Calculated properties

HSE06 predicts that monoclinic NaLi3Mg(CO3)3 (space group Pm, monoclinic) has a magnetic moment per atom of 0.00 μB/atom.
PBE gives TiRh7 (space group Fm-3m) a calculated density of 11.28 g/cm3, an energy relative to competing phases of -19 meV per atom, a cohesive energy per atom of 6.00 eV per atom and a density of states at the Fermi level of 0.87 per eV per atom.
r²SCAN gives tetragonal Zr2MnSi2 (space group P4/mbm, tetragonal) a mean atomic volume of 17.1 Å³/atom.
r²SCAN+U gives trigonal FeSb2O6 (space group P-31m, trigonal) a magnetic moment per atom of 0.00 μB/atom.
PBE predicts that orthorhombic CsCeCuTe3 (space group Cmcm, orthorhombic) has a mean atomic volume of 37.0 Å³/atom.
r²SCAN predicts that orthorhombic Pa2Pt2Sn (space group Cmmm, orthorhombic) has a magnetic moment per atom of 0.00 μB/atom.
r²SCAN predicts that tetragonal Ta4CoIr (space group I422, tetragonal) has an E_f of -0.32 eV per atom.
r²SCAN predicts that rhombohedral Tm3ScS6 (space group R-3, rhombohedral) has an E_f of -2.33 eV per atom.
PBE predicts that monoclinic LiMn2F6 (space group C2/c, monoclinic) has a calculated density of 3.62 g/cm3, an energy relative to competing phases of 8 meV per atom and a cohesive energy per atom of 4.34 eV per atom.
RPBE gives hexagonal SrCuAs (space group P63/mmc, hexagonal) (compare: mixture) a V_RPBE of 23.67 Å³/atom and a ΔEf (RPBE) of -0.768 eV per atom.
r²SCAN predicts that hcp TcH has a shear modulus of 221 GPa and a Young's modulus of 536 GPa.
r²SCAN+rVV10 gives tetragonal Ra4Ba2Au3As3 (space group I4/mmm, tetragonal) a bulk modulus of 39 GPa.
r²SCAN+U gives KCoMnF7 (space group Imma) a calculated density of 3.31 g/cm3.
r²SCAN predicts that rhombohedral CaCN2 (space group R-3m, rhombohedral) has a bulk modulus of 75 GPa.
r²SCAN+rVV10 predicts that BeAl2S4 (space group I-4) has an E_f of -1.25 eV per atom.
r²SCAN gives Rh2Tl3 (space group I4/mcm) a mean atomic volume of 20.4 Å³/atom.
r²SCAN gives orthorhombic Cs2ZrSe3 (space group Cmcm, orthorhombic) a shear modulus of 9 GPa and a Young's modulus of 24 GPa.
r²SCAN+U gives tetragonal ordered W0.5Mo0.5F3 (space group P4/mmm, tetragonal) a calculated density of 4.67 g/cm3.
HSE06 gives tetragonal BaFe2Se4 (space group I4/m, tetragonal) a calculated band-gap energy of 1.99 eV.
r²SCAN predicts that GdCu3O6 (space group C2/m) has a mean atomic volume of 13.1 Å³/atom.
r²SCAN gives orthorhombic U6Se5S7 (space group Amm2, orthorhombic) an E_f of -1.72 eV per atom.
r²SCAN+U+rVV10 gives tetragonal CsMo2I2Br5 (space group I-42d, tetragonal) an E_f of -0.97 eV per atom.
r²SCAN predicts that tetragonal NaLa2TaO6 (space group I4/m, tetragonal) has a mean atomic volume of 13.4 Å³/atom.
PET-MAD, harmonic, on a structure that the potential relaxed and DFT didn't predicts that monoclinic Ba2MgCl6 (space group P21/c, monoclinic) has a minimum optical mode frequency at Γ from a machine-learning force field (MLFF, imaginary modes negative) of 55 1/cm, a highest Γ-point phonon frequency without LO-TO splitting (machine-learning potential) of 325 1/cm, a MLIP-predicted frequency of the softest cell-doubling mode (negative for an unstable mode) of 28 1/cm, a wavenumber of the largest imaginary mode from a machine-learned force field (written as negative, 0 if absent) of 0 1/cm, a MLIP maximum phonon frequency of 339 1/cm and a MLIP-predicted mean phonon wavenumber of 145 1/cm.
PBE0 gives MgMn(HF2)2F2 (space group P4/mnc) a largest atomic magnetic moment of 4.11 μB, a Js of 0.00 T and a lowest energy among non-FM spin configurations, referenced to FM of 0.0 meV per magnetic atom.
PBE predicts that HfCo3Ni2 (space group P6/mmm) has an E_f of -0.20 eV per atom.
PBE predicts that NdBeSi (space group P63/mmc) has a calculated density of 5.24 g/cm3, an energy relative to competing phases of -55 meV per atom and a density of states at the Fermi level of 0.56 per eV per atom.
LDA against the same mixture gives Sc3CNF2 (space group P21/m) (compare: mixture) an energy above the competing phase assemblage in the local-density approximation of 27 meV per atom.
r²SCAN gives monoclinic KScBr4 (space group P21/c, monoclinic) a mean atomic volume of 33.6 Å³/atom.
spin-polarised G0W0 from r²SCAN (with PBE+U's spin-orbit coupling added) gives orthorhombic Sr2FeO3 (space group Immm, orthorhombic) (start: r²SCAN) a r2SCAN+G0W0 band gap with SOC of 1.78 eV, a conduction band edge spin splitting (r2SCAN+G0W0 with SOC) of 0.00 eV and an onset of unoccupied d states measured from the conduction band bottom (G0W0+SOC, r2SCAN starting point) of 1.07 eV.
r²SCAN+U predicts that orthorhombic Cr2NF3 (space group Imm2, orthorhombic) has a largest atomic magnetic moment of 2.70 μB, a Js of 0.93 T, a magnitude of the spin polarisation P at the Fermi energy of 100 % and a lowest energy among non-FM spin configurations, referenced to FM of 19 meV per magnetic atom.
HSE06 predicts that CaGa2N2 (space group R-3m) has a calculated minimum direct band gap of 2.35 eV.